Computed values

Task: estimate the r²SCAN+rVV10 result for Zn(0001)/Pb-terminated PbTiO₃(100).
Answer: interfacial distance 2.81 Å

Q: What does r²SCAN+rVV10 give for Ti(0001)/AlF₃(11−20) (remark: the interface didn't stay intact)?
A: The interfacial distance is 1.24 Å.

Q: What does r²SCAN+rVV10 give for Rh(001)/Pt₂Si(100)?
A: The interfacial distance is 2.05 Å.

Q: What does r²SCAN+rVV10 give for W(110)/BaO(001)?
A: The interfacial distance is 2.38 Å.

Q: What does r²SCAN+rVV10 give for Ru(0001) on TiO2(001) (brookite structure)?
A: The interfacial distance is 2.06 Å.

Q: What does r²SCAN+rVV10 give for RuAl(110)/Zr-terminated SrZrO₃(101)?
A: The interfacial distance is 2.20 Å.

Task: estimate the r²SCAN+rVV10 result for Ru(0001)/rutile-type GeO₂(110).
Answer: interfacial distance 1.91 Å

Task: estimate the r²SCAN+rVV10 result for Sn(100)/LaGaO₃(120).
Answer: interfacial distance 2.11 Å